{"formula": "decomposition of H2O* into OH* and H* over Ir(211) with MeCp preadsorbed at 1.6 × 10¹⁴ cm⁻²", "case": "1.82 nm² cell", "xc": "harmonic transition-state theory on RPBE//rev-vdW-DF2", "remark": "any barrier to entering the layer is left out", "log10(reaction probability per collision from the gas) at 300 °C, site blocking by the layer ignored": -5.3}
{"formula": "the reaction (CH3)2NNH2* → CH3N(CH2)NH2* + H* on Mo(110) precovered with 1.1 PhMe per nm²", "case": "1.75 nm² cell", "xc": "harmonic transition-state theory on RPBE//rev-vdW-DF2", "remark": "any barrier to entering the layer is left out; may be too fast, as any rise to the separated fragments isn't counted", "log10(reaction probability per collision from the gas) at 300 °C, site blocking by the layer ignored": -7.1}